[r2SCAN meta-GGA] Cl at the coincidence interface of Ir(111) with N-terminated TiN(111), one solute atom per 1.02 nm², matched at 16:13 surface cells, rotated by 13.9°, TiN strained by 0.8% and 0.8% (remark: not checked against measurements; an idealized interface, with no sites tried inside the TiN): ΔE_seg for the most stable segregation site, bulk Ir substitutional reference (negative = attractive) = -3.97 eV
[r2SCAN meta-GGA] Th at the Σ9 (114)[1-10] symmetric tilt grain boundary in fcc Ir, substituting for Ir 0.9 Å from the boundary plane, one solute atom per 1.25 nm² (remark: this method missed its lab check): E_seg relative to a substitutional site in bulk Ir (negative if bound) = -2.85 eV
[RPBE] P at the Ir(111)/3C-SiC(111) coincidence interface with Si-terminated SiC, one solute per 0.77 nm² of interface, lattice-matched at 4:3 surface cells with a 30° twist, mismatch strain of 1.9% and 1.9% taken up by SiC (remark: not checked against measurements; an idealized interface, with no sites tried inside the SiC): ΔE_seg for the most stable segregation site, bulk Ir substitutional reference (negative = attractive) = -1.28 eV
[GGA-PBEsol] Al at the coincidence interface of Ir(111) with β-Si3N4(0001), one solute atom per 1.60 nm², matched at 25:3 surface cells, rotated by 30°, Si3N4 strained by 3.2% and 3.2% (remark: not checked against measurements; an idealized interface, with no sites tried inside the Si3N4): ΔE_seg for the most stable segregation site, bulk Ir substitutional reference (negative = attractive) = -0.66 eV